## VWMoRu (F-43m)
PET-OMAD-S (machine-learned potential) results
formation energy from the elements: -0.07 eV atom⁻¹

## BiSc2KO6 (R3), pressurized to 8 GPa
DFT (PBEsol) results
V/N: 12.6 A^3/atom

## GaPt4Si (P4/mmm)
MACE-MPA-0 (machine-learned potential) results
shear modulus (VRH average): 37.02 GPa
Young's modulus (Voigt–Reuss–Hill average): 103.7 GPa
elastic modulus C11: 233.7 GPa
elastic modulus C12: 152.0 GPa
elastic modulus C13: 156.4 GPa
elastic modulus C33: 186.4 GPa

## ZrHfCO (R3m)
vdW-DF-cx results
N(E) within ~0.2 eV of E_F: 0.121 states/eV per atom

## SnSi2Ge3N8 (Pm)
r2SCAN meta-GGA results
relative permittivity ε_r (electronic contribution, averaged over directions): 4.668
orientationally averaged refractive index in the long-wavelength limit: 2.161

## Cu3PtSr2 (R-3m)
r2SCAN+SOC results
N(E) within ~0.2 eV of E_F: 0.482 states/eV per atom

## CuIr2Ba (R3m), -3.6% isotropic strain within the (0001) plane
r2SCAN meta-GGA results
lattice strain Δd/d_0 of the (0001) planes: 1.777 %

## AlPdTa (I4mm)
HSE06 hybrid DFT results
elastic modulus C13: 137.6 GPa
elastic modulus C33: 279.4 GPa
elastic modulus C44: 119.4 GPa
Poisson's ratio (Voigt–Reuss–Hill average): 0.294
v_L (polycrystal): 5.223 km s⁻¹
transverse acoustic velocity v_T in polycrystalline form: 2.823 km s⁻¹

## PdBaF6 (Fm-3m)
DFT (PBEsol) results
shear modulus (VRH average): 15.02 GPa
Young's modulus (Voigt–Reuss–Hill average): 40.59 GPa
elastic modulus C11: 114.0 GPa
elastic modulus C12: 11.14 GPa
elastic modulus C44: 4.34 GPa

## Ga4BAs5 (I-4m2), +1% uniaxial strain along [100]
r2SCAN meta-GGA results
minimum optical phonon frequency ω_min at the Γ point (imaginary modes negative): 65.18 1/cm

## Au2TaMg (I4/mmm)
DFT (PBEsol) results
V/N: 17.3 A^3/atom

## TiAs (P-6m2)
HISS results
magnetization M: 0.49 Bohr magnetons per atom

## epsilon-Cu3Sn (Pmmn)
PBEsol+D3(BJ) results
N(E) within ~0.2 eV of E_F: 0.267 states/eV per atom

## K4InI3Br2 (C2/m), +3% uniaxial strain along [010], other dimensions held
DFT (PBEsol) results
calculated VBM–CBM gap: 2.65 eV

## NiHfSrAs2 (I-4m2)
HISS results
V/N: 21.6 A^3/atom

## WBa2O5 (Pnma), +2% strain applied along the [001] axis
DFT (PBEsol) results
static k value: 55.5